1. MnRe5Cd2Ge4 (Cmmm): r2SCAN+rVV10 (remark: not the ground state; doubtful: the cell and its end members may not have kept one structure) energy of mixing from Mn3CdGe2 and Re3CdGe2 in the P6/mmm structure -24.89 meV/atom